Simulation summary

## CdZn3STe3 in R3m
PBEsol results
mixing energy relative to Cd4STe3 and Zn4STe3 in the P-43m structure: 9.89 meV per atom